Computed values

Q: What does HISS give for N-decorated O vacancy near the interface of amorphous Al<sub>2</sub>O<sub>3</sub> on amorphous InGa<sub>3</sub>Zn<sub>2</sub>O<sub>8</sub> (2.6 Å from interface 1 on the amorphous InGa<sub>3</sub>Zn<sub>2</sub>O<sub>8</sub> side) (remark: one site in one model; not checked against measurements)?
A: The binding energy of N relative to a free N atom (positive if bound), charge state +1 before and after binding is 4.70 eV, the binding energy of N relative to a free N atom (positive if bound), charge state 0 before and after binding is 4.08 eV and the energy gain on capture of a free N atom (positive if bound), Fermi level at the a-InGa<sub>3</sub>Zn<sub>2</sub>O<sub>8</sub> conduction band minimum is 5.15 eV.

Q: What does r²SCAN+rVV10 give for CF<sub>2</sub>(ads) on bare α-phase MoO<sub>3</sub>(010) (undissociated, 0.77 molecules/nm²) (remark: electrons probably enter the slab's conduction band, so it's sensitive to the cell and method)?
A: The shortest bond from adsorbate C to surface O is 1.37 Å and the largest-magnitude change in C-F bond length on adsorption (signed) is 0.031 Å.

Q: What does ωB97M-V//ωB97X-D3(BJ) give for the gas-phase dissociative ionization e⁻ + NClBr2 → NClBr⁺ + Br + 2 e⁻ (remark: not checked against measurements)?
A: The thermochemical threshold E<sub>th</sub>(0 K) is 10.82 eV.

Task: estimate the transition-state theory on RPBE//r²SCAN+rVV10 result for the reaction H* + H* → H2(g) (recombinative desorption) at the two atoms of one dimer (Ge-H and Ge-H) on H-covered Si(001)-2×1, with its top layer of Ge (surface cell area 2.36 nm²) (remark: r2SCAN+rVV10 missed its lab check on barriers).
Answer: lg(k/s⁻¹) at 400 °C -1.4, lg(k/s⁻¹) at 600 °C 2.1, lg(k/s⁻¹) at 800 °C 4.3 and lg(k/s⁻¹) at 1000 °C 5.8

Task: estimate the r²SCAN ΔSCF on r²SCAN+rVV10 geometries result for a Cl atom (bonded to Al of the surface; one of 3 alike) of reacted PCl3 (split into P (on O) and 3 × Cl (on Al)) on bare α-Al2O3(0001) (coverage 0.73 per nm²) (remark: not checked against measurements; other products may be lower).
Answer: ΔBE(Cl 2p3/2) vs. Cl bonded to P in PCl<sub>3</sub>(g) -3.00 eV, Cl 2p3/2 XPS shift due to initial-state effects, relative to P-bound Cl in PCl<sub>3</sub> vapor -2.50 eV and screening contribution to the Cl 2p3/2 binding energy shift with respect to Cl bound to P in gaseous PCl<sub>3</sub> -0.50 eV

Q: What does r²SCAN+rVV10 give for a vertical heterojunction of single-layer WS<sub>2</sub> over single-layer MoS<sub>2</sub> in parallel AbA CaC stacking (registry given from bottom to top, anions as capital letters, strained to the same lattice parameter, out-of-plane external E-field D/ε0, upward taken as positive, nuclei clamped) (remark: not checked against measurements)?
A: The total energy minus that of AbA BcB stacking in an applied vertical field of 2 V/nm is -1.94 meV per unit cell.

Task: estimate the PBE0-D3(BJ) result for the gas-phase reaction MoO2F → MoOF + O (remark: not checked against measurements).
Answer: enthalpy of reaction at 298 K 589.5 kJ mol⁻¹ and ΔS<sub>reaction</sub> (T = 298 K, P = 1 bar) 141 J/(mol K)

Task: estimate the HSE06 on r²SCAN geometries result for an O atom (neighbours Ga at 1.78 Å (which has 3 O), Zn at 1.96 Å (4 O), Zn at 2.02 Å (4 O); 3.41 Å from the defect) at an O vacancy (charge +2; the missing O was bonded to 1 In, 1 Ga and 2 Zn; nearest metals Zn at 2.4 Å, In at 2.5 Å, Zn at 2.7 Å, Zn at 2.9 Å and Ga at 3.0 Å) in a-In–Ga–Zn–O with cation ratio In:Ga:Zn = 1:1:2 (remark: such values missed their lab check; a learned potential made the glass; includes a lasting rearrangement of the glass).
Answer: electric quadrupole coupling constant C_Q of the O-17 nucleus 4.97 MHz and electric-field-gradient (EFG) asymmetry η 0.65

Task: estimate the ωB97M-V/SMD//B3LYP-D4 result for the aqueous oxidation of the Si-H bond of Si(OSiH3)2(SiH3)-H (a cluster model of silicon's native oxide) by HO2⁻ (3 additional explicit water molecules, 1 M etchant, stepwise oxidation) (remark: this method missed its lab check; no saddle was found, so a constrained structure stands in for it; in ωB97M-V/SMD it lies below a neighboring minimum, so is no barrier from that side).
Answer: ΔG of TS1 for Si-O bond formation at 25 °C with respect to the separate reactants 19.9 kJ mol⁻¹

Task: estimate the rev-vdW-DF2 result for HCl* + O* → OH* + Cl* on the silicon-terminated (111) surface of CoSi<sub>2</sub> (remark: this method missed its lab check).
Answer: activation barrier from reactants adsorbed at infinite separation 0.05 eV

Q: What does r²SCAN-D4//ωB97X-D3(BJ) give for electron-impact ion-pair formation from gas-phase BFI giving BF⁺ and I⁻ (remark: not checked against measurements)?
A: The thermochemical threshold E<sub>th</sub>(0 K) is 9.42 eV.

Q: What does LAK on r²SCAN geometries give for a Ga atom (bonded to 4 O; to 5 O without the defect; 2.16 Å from the defect) at an O vacancy holding one H (charge +1; as H on metal; the missing O was bonded to 4 Ga; nearest metals Ga at 1.8 Å, Ga at 2.0 Å, Ga at 2.2 Å, Ga at 2.2 Å and Ga at 3.3 Å) in amorphous In-Ga mixed oxide with a molar In-to-Ga ratio of 1:2 (remark: such values missed their lab check; a learned potential made the glass)?
A: The C_Q(⁷¹Ga) is 18.4 MHz.

Task: estimate the DD-PBE0 on r²SCAN+rVV10 geometries result for TiO<sub>2</sub> in the rutile structure with Sc on 2 of the Ti sites and 1 O site left vacant in 8 formula units (most stable configuration found, (001)-oriented film, 0% in-plane biaxial strain, Imm2 symmetry) (remark: not checked against measurements).
Answer: computed E<sub>gap</sub> 3.9 eV

Q: What does DFT-r2SCAN give for a P–F defect pair (PSi–FC) in 4H-SiC (4H polytype, +2 charge state, at the C site with 4 Si neighbors at 1.89 Å and the Si site with 4 C neighbors at 1.89–1.90 Å) (remark: such values missed their lab check)?
A: The ΔE<sub>B</sub>(C 1s) w.r.t. perfect bulk (initial-state approx., 1 atom, 3.1 Å from defect center) is 1.12 eV, the ΔE<sub>B</sub>(C 1s) w.r.t. perfect bulk (initial-state approx., 1 atom, 3.3 Å from defect center) is 1.13 eV, the ΔE<sub>B</sub>(Si 2p) w.r.t. perfect bulk (initial-state approx., 1 atom, 3.4 Å from defect center) is 0.78 eV, the initial-state C 1s core-level binding energy shift relative to the pristine crystal, averaged over 2 atoms at 3.7 Å from the defect center (lower value of 2 inequivalent site types at that distance) is 0.73 eV, the initial-state C 1s core-level binding energy shift relative to the pristine crystal for an atom 3.7 Å from the defect center (higher value of 2 inequivalent site types at that distance) is 1.12 eV and the ΔE<sub>B</sub>(Si 2p) w.r.t. perfect bulk (initial-state approx., 1 atom, 4.0 Å from defect center) is 0.59 eV.

Task: estimate the rev-vdW-DF2//r²SCAN+rVV10 result for the reaction OH(surface) + HF(g) → F(surface) + H2O(g) on rearranged form of amorphous InGaZnO4 with OH, after replacing 3.4 OH per nm² by F (1.16 nm² cell) (remark: not checked against measurements; one patch of a glass that a learned potential made).
Answer: coverage-averaged reaction energy, 0 → this coverage -0.22 eV and average reaction energy from 1.7 per nm² to this coverage -0.07 eV

Task: estimate the RPBE on rescaled r²SCAN geometries result for a freestanding 1.95 nm (001) film of WSi<sub>2</sub> in I4/mmm, tetragonal ([110] transport at 300 K, 15 atomic layers, two Si-terminated surfaces with an as-cut outer Si–W interlayer distance of 1.29 Å) (remark: not checked against measurements).
Answer: ballistic-limit G/W (chemical potential shift Δμ = -0.2 eV) 8.65 G₀/nm, ballistic-limit G/W (chemical potential shift Δμ = -0.1 eV) 7.09 G₀/nm, ballistic-limit G/W (chemical potential shift Δμ = +0.1 eV) 7.59 G₀/nm and ballistic-limit G/W (chemical potential shift Δμ = +0.2 eV) 10.1 G₀/nm

Task: estimate the rev-vdW-DF2 result for the reaction COOH* → COH* + O* on Mo(110) (remark: this method missed its lab check).
Answer: activation barrier relative to the adsorbed reactant 0.31 eV

Task: estimate the DFT (LDA) result for t-HfO<sub>2</sub>:In (P42/nmc) with 6.25% In on the cation sublattice and 1.56% charge-compensating V_O on the O sublattice (unstressed, disorder represented by a single Hf<sub>30</sub>In<sub>2</sub>O<sub>63</sub> quasirandom cell) (remark: not checked against measurements; the tetragonal cell is distorted, and is tetragonal only on average).
Answer: direction-averaged optical permittivity 5.14

Q: What does DFT-r2SCAN give for an In atom (bonded to 5 O; 2.44 Å from the defect) at an O vacancy (charge +2; the missing O was bonded to 1 In and 2 Ga; nearest metals Ga at 2.0 Å, In at 2.4 Å, Ga at 2.6 Å, Zn at 2.6 Å and In at 3.2 Å) in a-In–Ga–Zn–O with cation ratio In:Ga:Zn = 1:2:1 (remark: not checked against measurements; a learned potential made the glass; includes a lasting rearrangement of the glass; without the cell's charged background, about 0.2 eV higher per unit of positive charge; with the core hole its sign may differ)?
A: The initial-state ΔBE(In 1s) vs. the In mean in the defect-free film is 0.47 eV and the initial-state contribution to the In 1s binding energy shift, referenced to the same atom with no defect present is 0.07 eV.

Q: What does rev-vdW-DF2 give for the reaction Si2* → 2 Si* on Al-terminated γ-TiAl(110) (remark: this method missed its lab check; the saddle has no imaginary mode on a rigid slab)?
A: The activation barrier relative to the adsorbed reactant is 0.53 eV.

Task: estimate the DFT-PBEsol result for Ruddlesden-Popper Sr3Ti2O7 ((001) film at +2% biaxial strain, space group Cmc21) (remark: not checked against measurements; functionals give different space groups).
Answer: lowest zone-center optical phonon frequency of the 24-atom cell without LO-TO splitting 61 cm-1 and maximum zone-center optical frequency ω<sub>max</sub> for the 24-atom cell excluding LO-TO splitting 781 cm-1

Q: What does transition-state theory on optB88-vdW//r²SCAN+rVV10 (no better than guessing on published processes) give for the initial uptake of AlCl3 after the inhibitor aniline (100 Pa; a full layer wherever it stays) on clean Ru(0001) compared with amorphous SiO<sub>2</sub> with an OH density of 4.1 nm⁻² (partial pressure of the precursor: 10 Pa) (remark: r2SCAN+rVV10 missed its lab check on sticking probabilities; first steps on ideal surfaces, not a film's selectivity; one patch of a glass that a learned potential made; the reference surface relaxed to a lower form; the slab has a lower form; this approach missed its lab check on selectivity; uptake on Ru(0001) may be too high; uptake on SiO2 may be too high)?
A: The base-10 logarithm of the uptake rate on Ru(0001) relative to SiO<sub>2</sub> at 150 °C is 0.0, the base-10 logarithm of the uptake rate on Ru(0001) relative to SiO<sub>2</sub> at 250 °C is 0.0 and the base-10 logarithm of the uptake rate on Ru(0001) relative to SiO<sub>2</sub> at 350 °C is 0.0.

Task: estimate the ωB97X-D3(BJ) result for gaseous SnH(OMe)2⁺ (singlet, cation of: hydridodimethoxotin).
Answer: energy of zero-point vibrations 2.472 eV

Task: estimate the optB88-vdW//rev-vdW-DF2 result for the reaction Ru(CH3)Cp(CO)* → Ru(CH3)(CO)* + (Cp)* on Ru(0001) (remark: the same calculation in rev-vdW-DF2 missed its lab check; DFT didn't follow the whole path).
Answer: activation barrier relative to the adsorbed reactant 0.57 eV

Q: What does RPBE-D3//r²SCAN+rVV10 give for SiMeCl3 adsorbed on bare anatase TiO2(101) (undissociated, 0.86 molecules/nm²) (remark: not checked against measurements; at best metastable, as a reacted form is lower in r2SCAN+rVV10)?
A: The adsorbate binding energy E<sub>b</sub> (more negative = stronger binding) is -0.65 eV.

Task: estimate the r²SCAN + defect scattering theory result for Cr substituting for Mo (CrMo) in MoSi<sub>2</sub> in I4/mmm, tetragonal (remark: not checked against measurements; only the initial slope, as a whole at.% may add far less; may not be converged with the cell's size).
Answer: isotropic average of the dilute-limit defect resistivity per at.% 2.06 μΩ cm per at.%, specific residual resistivity along the a axis (dilute limit) 2.82 μΩ cm per at.% and out-of-plane (c-axis) residual resistivity per at.%, dilute limit 0.519 μΩ cm per at.%

Task: estimate the r²SCAN-D4//ωB97X-D3(BJ) result for the gas-phase dissociative ionization e⁻ + Ta(SiMe3)F4 → TaF4 + SiMe3⁺ + 2 e⁻ (remark: not checked against measurements).
Answer: thermochemical threshold E<sub>th</sub>(0 K) 8.71 eV

Q: What does DFT-r2SCAN give for an interstitial Pt atom (Pt<sub>i</sub>) in GaN (spin-polarized, total moment 1 μB at charge state +1 and 0 μB at charge state 0) (remark: this method missed its lab check)?
A: The (1+/0) donor level above the valence band is 0.71 eV and the (1+/0) donor level below the conduction band is 1.66 eV.

Task: estimate the HSE06-D3(BJ)//r²SCAN+rVV10 result for the reaction PH3(g) → PH2* + H* (dissociative adsorption) at facing atoms of two dimer rows (bare Si and bare Si) on clean Si(001) 2×1 (surface cell area 2.36 nm²) (remark: not checked against measurements).
Answer: ΔE<sub>ads</sub> before reaction (negative if bound) -1.42 eV

Q: What does r²SCAN with HSE06 band edges give for interstitial Zn in ferroelectric LiTaO3 in R3c (in the growth that favours it most, with chemical potentials relative to the elements of 0 eV for Zn) (remark: a lower state may be missing; the guest may have taken a host atom's site; not checked against measurements)?
A: The formation energy (charge +2, Fermi level at VBM) is -6.38 eV and the formation energy ΔE<sub>f</sub> with the Fermi level at the center of the bandgap is -0.94 eV.

Task: estimate the B2GP-PLYP-D3(BJ)//ωB97X-D3(BJ) result for the gas-phase dissociative electron attachment e⁻ + V(NEtMe)3 → V(NEtMe)2 + NEtMe⁻ (remark: not checked against measurements).
Answer: thermochemical threshold E<sub>th</sub>(0 K) 2.63 eV

Q: What does r²SCAN+rVV10 give for H<sub>2</sub>O adsorbed on the clean MgO(100) surface (undissociated, 0.71 molecules/nm²)?
A: The slab deformation energy is 0.10 eV, the adsorbate preparation energy is 0.03 eV, the interaction energy of the deformed adsorbate and surface is -0.78 eV, the non-local van der Waals contribution to the adsorption energy is -0.10 eV, the ZPE change on adsorption is 0.09 eV and the highest-frequency harmonic mode of the adsorbate is 3814 cm-1.